Q: What does DFT-HSE06 give for a Si dangling bond (backed by three Si, a model of the Pb1 centre) with Al in place of the Si near the interface of Si4O5N2 on Si(001) (1.1 Å into the Si from interface 2) (remark: one site in one model)?
A: The integrated spin density in charge state +2 is 0.00 μ_B, the Al–O bond length, the shortest bond of the Al atom, in charge state +2 is 1.862 Å and the IAO partial charge on Al (charge state +2) is 0.65 e.

Q: What does DFT-HSE06 give for Sc on the Hf site in ordered Hf0.5Zr0.5O2 in Pc (spin magnetic moments of 1 and 0 μB in charge states 0 and -1, respectively) (remark: the same atoms are lower as another defect; such energies were too low in their lab check)?
A: The vertical photoluminescence energy for electron capture at charge 0 is 3.60 eV.